Computed values

amorphous phase of In-Ga-Zn-O with 1:1:4 cation stoichiometry, metal atom (of those within 4 Å) whose 1s level changes most at an O vacancy (charge +2); LAK on r²SCAN geometries (remark: such values missed their lab check; a learned potential made the glass; some sites include a lasting rearrangement of the glass); magnitude of the ⁶⁷Zn quadrupole coupling constant C_Q, averaged over 11 sites where the metal is Zn: 44.6 MHz; minimum absolute nuclear quadrupole coupling constant C_Q of zinc-67 among 11 sites where that atom is zinc: 19.5 MHz; upper end of the range of ⁶⁷Zn C_Q magnitudes across 11 sites occupied by zinc: 55.7 MHz; 1σ scatter of absolute ⁶⁷Zn C_Q values over 11 sites occupied by Zn: 12.3 MHz; size of the quadrupole coupling C_Q of ⁶⁷Zn (mean over the 7 sites where it's bonded to 3 O): 51.4 MHz; size of the quadrupole coupling C_Q of ⁶⁷Zn (mean over the 4 sites where it's bonded to 4 O): 32.7 MHz